Computed values

HSE06 ΔSCF on r²SCAN+rVV10 geometries predicts that a surface Zr atom (bonded to 8 O; 1.9 Å below the adsorbate-free surface's top heavy atom) beside intact adsorbed CF3COOH on hydroxylated m-ZrO2(-111) slab with 4.5 bridge-bonded OH per nm² of surface (adsorbate coverage of 0.75 per nm²) (remark: its lab check passed, but had no case like this; at best metastable, as a reacted form is lower; a bond of the surface opens; less sure for a transition metal in a compound) has a ΔEB(Zr 3d5/2) relative to the substrate line of 0.20 eV.